MgYCu$_{2}$ (space group Fm-3m, cubic) / DFT-PBEsol / N(E) within ~0.2 eV of E$_{F}$: 0.793 states/eV per atom / mean Fermi speed: 4.482 10⁵ m/s / G$_{Hill}$: 24.97 GPa / VRH Young's modulus: 67.68 GPa / stiffness matrix element C11: 110.5 GPa / stiffness matrix element C12: 61.54 GPa
Sr4GaSi3 (space group Pmm2), +0.5% uniaxial strain along [001] / DFT-r2SCAN / N(E) within ~0.2 eV of E$_{F}$: 0.270 states/eV per atom / E$_{strained}$ − E$_{unstrained}$: 0.122 meV/atom / longitudinal stress in uniaxial tension (+) or compression (−): 0.317 GPa
Pt$_{4}$AuNi$_{5}$ (space group P4/mmm, tetragonal) / DFT (LDA) / N(E) within ~0.2 eV of E$_{F}$: 1.635 states/eV per atom / degree of spin polarisation around E$_{F}$: -27.84 % / largest local magnetic moment (spin contribution): 0.531 Bohr magnetons
Mg$_{6}$CuGa (space group Amm2, orthorhombic), +2.25% shear deformation between [100] and [010] / DFT (LDA) (remark: doubtful: the k-mesh, or the interpolation on it, may be too coarse) / N(E) within ~0.2 eV of E$_{F}$: 0.287 states/eV per atom
Rb$_{4}$PtAs$_{2}$ (space group R-3m, rhombohedral), under 6 GPa pressure / DFT-r2SCAN / N(E) within ~0.2 eV of E$_{F}$: 0.887 states/eV per atom
SrNbPSe2 (space group P4/mmm) / MS-PBEl (remark: doubtful) / N(E) within ~0.2 eV of E$_{F}$: 0.375 states/eV per atom
La$_{2}$RhIn$_{4}$Si$_{2}$ (space group I4/mmm, tetragonal) / DFT-r2SCAN / N(E) within ~0.2 eV of E$_{F}$: 0.422 states/eV per atom / G$_{Hill}$: 43.83 GPa / VRH Young's modulus: 110.1 GPa / stiffness matrix element C11: 128.6 GPa / stiffness matrix element C12: 44.55 GPa / stiffness matrix element C13: 44.13 GPa
RuAg (space group Pm-3m) / DFT-PBEsol / N(E) within ~0.2 eV of E$_{F}$: 1.449 states/eV per atom / mean Fermi speed: 3.739 10⁵ m/s
FeIr$_{2}$Al$_{4}$ (space group I4/mmm, tetragonal) / PBEsol+SOC / N(E) within ~0.2 eV of E$_{F}$: 0.301 states/eV per atom
Ti$_{4}$CoCu$_{3}$ (space group I4mm, tetragonal), (001) biaxial strain, ε$_{∥}$ = +1.6%, ε$_{⊥}$ = 0 / DFT-r2SCAN / N(E) within ~0.2 eV of E$_{F}$: 0.852 states/eV per atom / E$_{strained}$ − E$_{unstrained}$: 6.966 meV/atom / mean in-plane stress (negative in compression): 4.775 GPa
HgCu$_{5}$ (space group Amm2, orthorhombic) / DFT-PBEsol / N(E) within ~0.2 eV of E$_{F}$: 0.283 states/eV per atom / energy relative to the P-62m phase: 33.14 meV/atom
Mo$_{7}$Ni (space group Im-3m, cubic) / DFT-r2SCAN / N(E) within ~0.2 eV of E$_{F}$: 0.800 states/eV per atom
Ru$_{4}$Ni$_{5}$ (space group I4/mmm, tetragonal) / GAM / N(E) within ~0.2 eV of E$_{F}$: 1.637 states/eV per atom
ScRhAuSn (space group I-4m2) / BEEF-vdW (remark: doubtful: it relaxed to a cell whose proportions differ from the given one's by over 8%) / N(E) within ~0.2 eV of E$_{F}$: 0.603 states/eV per atom / mean Fermi speed: 4.575 10⁵ m/s
AuPd$_{2}$CuSn$_{2}$ (space group P3m1, trigonal) / DFT (LDA) / N(E) within ~0.2 eV of E$_{F}$: 0.352 states/eV per atom
MgLu3Rh3Cu2 (space group Amm2), +1.6% biaxial strain in the (001) plane, other dimensions held / DFT-PBEsol / N(E) within ~0.2 eV of E$_{F}$: 0.431 states/eV per atom / E$_{strained}$ − E$_{unstrained}$: 6.609 meV/atom / mean in-plane stress (negative in compression): 3.805 GPa
CeIr3B (space group Pm-3m), -2.4% biaxial strain in the (001) plane, other dimensions held / DFT-PBEsol (remark: doubtful) / N(E) within ~0.2 eV of E$_{F}$: 1.559 states/eV per atom
Hf$_{4}$Pd$_{5}$In (space group P4/mmm, tetragonal) / AM05 / N(E) within ~0.2 eV of E$_{F}$: 0.782 states/eV per atom
Ir$_{4}$Zn$_{3}$In$_{3}$ (space group P2/m, monoclinic) / DFT-r2SCAN / N(E) within ~0.2 eV of E$_{F}$: 0.395 states/eV per atom / G$_{Hill}$: 45.45 GPa / VRH Young's modulus: 124.1 GPa / Voigt-Reuss-Hill Poisson ratio ν$_{VRH}$: 0.366 / v$_{L}$ (polycrystal): 4.169 km/s / polycrystalline transverse sound velocity: 1.919 km/s
Nb$_{3}$Sb$_{2}$ (space group R-3m, rhombohedral) / DFT-r2SCAN / N(E) within ~0.2 eV of E$_{F}$: 0.645 states/eV per atom
LaCuP (space group P6$_{3}$/mmc, hexagonal) / DFT-HSE06 / N(E) within ~0.2 eV of E$_{F}$: 0.563 states/eV per atom
Sc$_{3}$CoAg$_{2}$ (space group P4/mmm, tetragonal), fixed Sc$_{3}$CoCu$_{2}$ cell / DFT-PBEsol / N(E) within ~0.2 eV of E$_{F}$: 0.815 states/eV per atom
FeIr2Ge (space group Fm-3m) / DFT-r2SCAN / N(E) within ~0.2 eV of E$_{F}$: 1.025 states/eV per atom / mean Fermi speed: 3.001 10⁵ m/s / degree of spin polarisation around E$_{F}$: -39.37 % / largest local magnetic moment (spin contribution): 3.247 Bohr magnetons
TiNiCu2 (space group P21/m), -0.5% biaxial strain in the (001) plane / SG4 / N(E) within ~0.2 eV of E$_{F}$: 0.685 states/eV per atom